Simulation summary

With PBEsol, we obtain for Sn₄Hf₃ZrS₁₂ (Pm) a formation enthalpy of -1.17 eV per atom.

Calculations on a neutral iridium-on-nickel antisite (Ir_Ni) in YScIrNi (F4̄3m) (supercell size: 32 atoms, reference: pure elements) with r²SCAN+rVV10 yield an energy of formation of -0.97 eV.

Calculations on a neutral nitrogen vacancy (V_N) (next to 1 Ga, 4 In and 1 Sc) in Sc₂In₃GaN₆ (C2/m) (supercell size: 36 atoms, reference: pure elements) with HSE06 (remark: doubtful: it includes the strain energy of another functional's geometry) yield an energy of formation of 2.06 eV.

With PBEsol, we obtain for Sr₄Ag (I4/m) a formation enthalpy of -0.07 eV per atom.

Calculations on Mg₃Zn₃S₅Se (P1) with PBEsol yield an effective mass of electrons of 0.20 m_e.

With N12, we obtain for oxygen substituting for carbon (O_C) in rhombohedral nickel carbide (substituted fraction x = 1/8) a substitution energy E_sub of -0.66 eV.

Calculations on TmCo2B2C (I4/mmm) with PBEsol yield a volume of 10.3 Å^3/atom.

Calculations on a neutral germanium vacancy (V_Ge) in Al₅Ge (Cmmm) (36 atoms per supercell) with PBEsol yield a density of states N(E) averaged over approximately EF ± 0.4 eV of 0.418 states/eV per atom.

Calculations on a neutral lutetium-on-strontium antisite (Lu_Sr) (site 1 of 3) in Sr₃Lu₄O₉ (R3) (supercell size: 32 atoms, reference: pure elements) with WC (remark: doubtful: it includes the strain energy of another functional's geometry) yield an energy of formation of 1.25 eV.

Calculations on the (100) facet of ordered Mg₀.₅Cd₀.₅S (P4̄m2) (14.2 Å thick film) with r2SCAN yield an IP of 6.34 eV.

With HISS, we obtain for the (110) facet of silver chloride (P4₂/mnm) (7.5 Å thick film) (remark: doubtful: it includes the strain energy of another functional's geometry) a surface formation energy of 0.12 J m-2.

With r²SCAN+rVV10, we obtain for TiV₃O₈ (Pm) a largest on-site spin moment of 0.839 μ_B.